Computed values

Ca3Ni2Sn3 [Cmcm] by r2SCAN meta-GGA (remark: metallic, and in good metals electrons carry most of the heat) → Pugh's ratio B/G 2.00, speed of longitudinal sound waves 4.34 km/s, S-wave velocity VS 2.38 km/s, average elastic wave velocity vm 2.65 km/s, ΘD 276 K, minimum lattice thermal conductivity κ_min 0.62 W m⁻¹ K⁻¹
LaPd4In6 [P-6m2] by r2SCAN meta-GGA → bare Drude plasma energy 4.76 eV, lowest principal unscreened plasma frequency 4.10 eV, position of the lowest plasmon resonance 11.22 eV, plasmonic figure of merit −ε′/ε″ at 633 nm 0.63, αs (opaque sample) 33 %, T_vis of a 10 nm film 29 %
Rb2WS4 [Pnma] by HSE06 hybrid DFT → computed energy band gap 2.76 eV
Pd14AgSn [P4/mmm] by r2SCAN meta-GGA → imaginary part of the dielectric constant due to interband transitions at 3 eV 9.6, imaginary part of the dielectric constant due to interband transitions at 5 eV 5.1
NpU3Rb4O12 [I4/mmm] by r2SCAN+U → first-neighbor distance r(U–O) 2.08 Å, first-neighbor distance r(Np–O) 2.11 Å, first-neighbor distance r(Rb–O) 3.06 Å
InCsS2 [C2/c] by r2SCAN+rVV10 → mean net atomic charge of Cs from Bader analysis 0.82 e, mean net atomic charge of In from Bader analysis 1.31 e, mean net atomic charge of S from Bader analysis -1.07 e
Ni2Ca3Ge8 [Cmmm] by r2SCAN meta-GGA → Vzz at the Ni nucleus -2.98 ×10²¹ V/m², Ni-site field-gradient asymmetry parameter 0.48, Ni quadrupolar coupling magnitude 11.7 MHz, maximum nickel nuclear quadrupole resonance (NQR) frequency 6.05 MHz
NbMgLaCaO6 [Cm] by r2SCAN meta-GGA → energy above the convex hull 6 meV/atom, cohesive energy 6.43 eV atom⁻¹, D_calc 5.29 g/cc
CsI3 [Pnma] by r2SCAN+rVV10 → average Bader volume per Cs atom 39.0 Å3, average Bader volume per I atom 48.8 Å3
Au2BaSiTe4 [I-42m] by r2SCAN+rVV10 → N_5d(EF) of Ba in states/(eV·Ba atom) 0.011, N_5d(EF) of Au in states/(eV·Au atom) 0.028, N_3p(EF) of Si in states/(eV·Si atom) 0.013, N_5s(EF) of Te in states/(eV·Te atom) 0.006, N_5p(EF) of Te in states/(eV·Te atom) 0.050
Cd2Au4Sr [I4/mmm] by r2SCAN meta-GGA → Cd–Cd nearest-neighbor distance 2.80 Å, Au–Au nearest-neighbor distance 2.82 Å, first-neighbor distance r(Sr–Au) 3.14 Å
In3Pd2Ba [Cmcm] by r2SCAN meta-GGA → average Bader volume per Ba atom 29.1 Å3, average Bader volume per Pd atom 22.3 Å3, average Bader volume per In atom 23.8 Å3
Fe2Sb3Se [Pm] by r2SCAN meta-GGA → K0 63 GPa
CeLuO3 [Pnma] by r2SCAN+U shifted to the HSE06 gap → E_onset (direct absorption, α = 1/μm) 4.13 eV, computed energy difference ΔE (absorption onset minus band gap) 0.06 eV, E_onset (direct absorption, α = 10/μm) 6.65 eV, α at 589 nm (direct transitions only) 0.00 per μm, limiting efficiency of a 0.5-micrometre-thick solar cell based on the direct absorption spectrum 0.0 %
AlV2C [R-3m] by r2SCAN meta-GGA → fractional change in magnetic moment per fractional change in volume 2.91, bulk modulus B 174 GPa [expt.: AlV2C (MAX 211): bulk modulus = 201 GPa (anvil cell compression)]
C2H5KN3O3PS2 [P-1] by r2SCAN+rVV10 → pressure coefficient of the band gap dE_g/dP -11.3 meV/GPa, computed slope of Eg versus the natural logarithm of volume 0.16 eV, computed rate of change of the minimum vertical gap with the natural logarithm of volume 0.61 eV, bulk modulus B 13.9 GPa